* Ni6Be3Si (P4/mmm), temperature: 700: PET-MAD, anharmonic (SCPH) (on a structure that the potential relaxed and DFT didn't) lowest static frequency in the superlattice at 700 K by SCPH in a learned potential 47 cm⁻¹, static frequency of the softest mode that doubles the cell at 700 K by SCPH in a learned potential 47 cm⁻¹, static frequency of the lowest optical mode at Γ at 700 K by SCPH in a learned potential 91 cm⁻¹, anharmonicity σ at 700 K by SCPH in a learned potential 0.28, volume at 700 K by SCPH in a learned potential 9.62 Å³ per atom, vibrational free energy at 700 K by SCPH in a learned potential -103.7 meV per atom